DFT results

At the DFT-PBEsol level, Li2AcBSe2S2 (Fmm2, orthorhombic) shows a static relative permittivity of 11.9. According to r²SCAN+D3(BJ)-ATM, KHI2 (I4/mcm, tetragonal) has a static relative permittivity of 9.2. According to DFT-PBEsol, TiSi4C5 (R3m, rhombohedral) has a static relative permittivity of 14.2. At the DFT-PBEsol level, AgAlSiTe2Se2 (C2, monoclinic) shows a static relative permittivity of 11.2. At the DFT-r2SCAN level, KIrSe2 (P-3m1, trigonal) shows a static relative permittivity of 10.3. At the DFT-r2SCAN level, Cd2Sc3InO8 (R-3m, rhombohedral) ((0001)-plane biaxial strain: -3.6%) shows a static relative permittivity of 12.7. According to DFT-r2SCAN, CsKAuSb (P2_1/m, monoclinic) (remark: doubtful) has a static relative permittivity of 11.5. According to DFT-r2SCAN, CaLuLiS3 (C2/m, monoclinic) has a static relative permittivity of 15.8. At the DFT-r2SCAN level, Ba2HFI2 (P-4m2, tetragonal) (uniaxial ε_[110] = +1.6%, ε⊥ = 0) shows a static relative permittivity of 9.7. According to DFT-PBEsol, Na2YBiTe3Se (Pm, monoclinic) (+2% biaxial strain in (010), no Poisson relaxation) has a static relative permittivity of 24.2. At the r²SCAN+D3(BJ)-ATM level, VNO2F6 (Cmmm, orthorhombic) shows a static relative permittivity of 5.7. According to DFT-r2SCAN, LiTaNb2O8 (Cm, monoclinic) has a static relative permittivity of 27.1. At the DFT-PBEsol level, CsAsO3 (Pmmn, orthorhombic) shows a static relative permittivity of 11.0. At the DFT-r2SCAN level, RbLi2AsBr6 (R-3) (on the lattice of RbLi2SbBr6) shows a static relative permittivity of 14.7. According to DFT-PBEsol, YSc2InN4 (Pmmm) (remark: doubtful) has a static relative permittivity of 161.8. At the DFT-PBEsol level, β-Ga2Se3 (Cc) (remark: doubtful) shows a static relative permittivity of 12.3.